Q: What does hybrid DFT (HSE06) give for a neutral Sb-on-Te antisite (site 1 of 2) in Y6Si2SbTe3 in P-1 (36-atom cell, from the pure elements) (remark: doubtful: it includes the strain energy of another functional's geometry)?
A: The defect formation energy is 0.65 eV.